First-principles data

Calculations on B3As2Sb (I-4m2) (+4.5% [001]/[110] shear strain) with HSE06 hybrid DFT yield a computed min. direct gap of 1.449 eV.
With r2SCAN+D3(BJ)-ATM, we obtain for LiCaBO3 (P-1) a computed min. direct gap of 5.470 eV.